Formula; System; Functional; Remark; Result
gas-phase reaction Cu(nacnac)(NH3) → Cu(nacnac) + NH3; nacnac: N,N'-dimethyl-2,4-pentanediiminato; a collision-limit estimate on r²SCAN-D4//PBE0-D3(BJ); not checked against measurements; "log10 of an upper bound on the high-pressure rate constant in s⁻¹ at 200 °C 8.6; log10 of an upper bound on the high-pressure rate constant in s⁻¹ at 300 °C 10.1; log10 of an upper bound on the high-pressure rate constant in s⁻¹ at 400 °C 11.1"
the gas-phase reaction [Y(NHMe)3]2 → 2 Y(NHMe)3; -; a collision-limit estimate on PBE0-D3(BJ); not checked against measurements; "log10 of an upper bound on the high-pressure rate constant in s⁻¹ at 300 °C -2.8; log10 of an upper bound on the high-pressure rate constant in s⁻¹ at 400 °C 0.6"
gas-phase reaction ZnCpMe → ZnCp + Me; -; a collision-limit estimate on CCSD(T)//PBE0-D3(BJ); not checked against measurements; "log10 of an upper bound on the high-pressure rate constant in s⁻¹ at 200 °C -16.4; log10 of an upper bound on the high-pressure rate constant in s⁻¹ at 300 °C -10.4; log10 of an upper bound on the high-pressure rate constant in s⁻¹ at 400 °C -6.1"
gas-phase reaction [InMe2(OiPr)]2 → 2 InMe2(OiPr); -; a collision-limit estimate on CCSD(T)//PBE0-D3(BJ); not checked against measurements; "log10 of an upper bound on the high-pressure rate constant in s⁻¹ at 200 °C -2.8; log10 of an upper bound on the high-pressure rate constant in s⁻¹ at 300 °C 1.4"